Compound; Symmetry; System; Functional; Result
C15 SrRh2(100); -; terminated by a half layer of Rh, with Sr beneath; r2SCAN meta-GGA; outer atoms move out from slab middle (Rh) -0.30 Å
Nb4N5(001); I4/m, #87; Nb4N5-terminated, with Nb4N5 beneath; r2SCAN meta-GGA; outer atoms move out from slab middle (Nb) -0.13 Å
Gd3BiO7(001); P-1, #2; terminated by a half layer of Bi, with 2 O beneath; r2SCAN meta-GGA; outer atoms move out from slab middle (Bi) 0.09 Å
Ca(H2SO4)2(HSO4)2(011); P-1, #2; terminated by O (out of SO3), with H, SO2 (out of SO3) and O beneath; r2SCAN+rVV10; outer atoms move out from slab middle (O) 0.12 Å
Li2BaMg2Si2; R-3m; (10-11) surface, ending in Li over Si; r2SCAN meta-GGA; outer atoms move out from slab middle (Li) -0.08 Å
Eu5Pb3; I4/mcm; (211) surface, ending in Eu over Eu and Eu; r2SCAN meta-GGA; outer atoms move out from slab middle (Eu) -0.24 Å
InGeSe3(0001); P-31m, #162; terminated by 3 Se, with Ge beneath; r2SCAN+rVV10; outer atoms move out from slab middle (Se) 0.00 Å
Ba2As(110); I4/mmm, #139; terminated by a half layer of Ba, with BaAs beneath; r2SCAN+rVV10; outer atoms move out from slab middle (Ba) 0.12 Å